Simulation summary

HSE06 with spin–orbit coupling gives holes in lithium oxalate (#14) a Seebeck coefficient at 300 K (doping 1e+18 per cm³) of 802 μV/K, a Seebeck coefficient at 300 K (doping 1e+19 per cm³) of 604 μV/K, a Seebeck coefficient at 300 K (doping 1e+20 per cm³) of 406 μV/K and a Seebeck coefficient at 300 K (doping 1e+21 per cm³) of 207 μV/K. HSE06 with spin–orbit coupling predicts that electrons in GaLaMg (#189) has a Seebeck coefficient at 300 K (doping 1e+18 per cm³) of -14 μV/K, a Seebeck coefficient at 300 K (doping 1e+19 per cm³) of -15 μV/K, a Seebeck coefficient at 300 K (doping 1e+20 per cm³) of -25 μV/K and a Seebeck coefficient at 300 K (doping 1e+21 per cm³) of -36 μV/K. r2SCAN with spin–orbit coupling gives electrons in H₆O₆Rb₃Sc (#167) a Seebeck coefficient at 300 K (doping 1e+18 per cm³) of -411 μV/K, a Seebeck coefficient at 300 K (doping 1e+19 per cm³) of -220 μV/K and a Seebeck coefficient at 300 K (doping 1e+20 per cm³) of -72 μV/K. HSE06 with spin–orbit coupling gives electrons in α-tin monosulfide a Seebeck coefficient at 300 K (doping 1e+18 per cm³) of -341 μV/K, a Seebeck coefficient at 300 K (doping 1e+19 per cm³) of -159 μV/K and a Seebeck coefficient at 300 K (doping 1e+20 per cm³) of -46 μV/K.